compound; symmetry; theory; remark; ΔHf [eV atom⁻¹]; experiment
GeSiCSn; R3m; rev-vdW-DF2; -; 0.20; -
Pb4SnS3Te2; I4mm; LDA; doubtful: it includes the strain energy of another functional's geometry; -0.45; -
Mg2ZnCl6; C2/m; PBE+D3(BJ); -; -1.72; -
ZrTaC2; Fd-3m; PBE; -; -0.83; -
WMo5N6; C2/m; LDA; doubtful: it includes the strain energy of another functional's geometry; -0.79; -
W2VS4Se2; Cm; PBE+D3(BJ); -; -0.83; -
HfZr2TaO8; C222; PBEsol; -; -3.29; -
Pb2Ir2O5; P4/mmm; PBE; doubtful: it includes the strain energy of another functional's geometry; -0.56; -
Pb2HfTiO6; P4/mmm; PBE; doubtful: it includes the strain energy of another functional's geometry; -2.41; -
lithium metatantalate (LiTaO3); P4/mbm; r2SCAN+rVV10; doubtful: it includes the strain energy of another functional's geometry; -2.90; LiTaO3 (hexagonal, R3c): formation enthalpy = -1419.2 kJ/mol (298 K)
CrAlC; R-3m; vdW-DF-cx; -; 0.50; -
Cd3MgSn2O8; Pm; PBE; doubtful: it includes the strain energy of another functional's geometry; -1.44; -
HfZrTiN3; P3m1; PET-OMAD-S (machine-learned potential); -; -1.94; -
Tm5Ni2In4; Pbam; PBE; -; -0.53; -
Fe2N3; P-3m1; PBEsol; -; 0.08; -
CoIr3Sn4; R3; r²SCAN; doubtful: it includes the strain energy of another functional's geometry; 0.02; -
AlB3N2P2; Pmm2; PET-OMAD-S+D3(BJ) (machine-learned potential); -; -0.20; -
CaZrCo5Ni5; Cmm2; LDA; -; -0.06; -
PrBiS2Cl2; P4mm; PBE+D3(BJ); -; -1.46; -
B2NSb; P-4m2; r²SCAN; -; 0.65; -
TaSbO5; I4mm; PBEsol; -; -1.90; -
TaSi4C4Sn; R3m; PET-MAD-S 1.6 (machine-learned potential); doubtful: it includes the strain energy of another functional's geometry; -0.01; -
GeTiO3; Pm-3m; r²SCAN; -; -2.10; -
NbPtTe4; C2/m; PET-MAD-S 1.6 (machine-learned potential); doubtful: it includes the strain energy of another functional's geometry; -0.35; -
Al3V2As3; R32; LDA; doubtful: it includes the strain energy of another functional's geometry; -0.06; -
Ge9Si; Imm2; PBE+rVV10L; doubtful: it includes the strain energy of another functional's geometry; 0.02; -
LiBSiO4; I-4; r²SCAN; -; -2.77; -
ZrTi2MoN4; P4/mmm; MACE-MPA-0 (machine-learned potential); -; -1.36; -
SrBaRu2O6; P4/mmm; MACE-MPA-0 (machine-learned potential); -; -1.88; -
AgCuNiSn; F-43m; PBE; -; 0.07; -
Al4P3As; R-3m; SevenNet-0 (machine-learned potential); -; -0.39; -
Ti4CoNi3Si4; Pm; PBEsol; -; -0.91; -